DFT results

compound	symmetry	case	theory	remark	γ_surf [J/m²]
WCr2	P63/mmc, hexagonal	(10-10) face, 4.1 Å thick film	PET-OMat-S (machine-learned potential)	-	3.30
BaSrCrO4	P21/m, monoclinic	(010) face, 11.5 Å thick film	r2SCAN+rVV10	doubtful: it includes the strain energy of another functional's geometry	0.72
epsilon-FeSi-type NiSi	-	(001) face, 4.5 Å thick film	PET-OMat-S (machine-learned potential)	-	0.93
TaPd8	I4/mmm, tetragonal	(100) face, 12.4 Å thick film	BLYP	doubtful: it includes the strain energy of another functional's geometry	1.24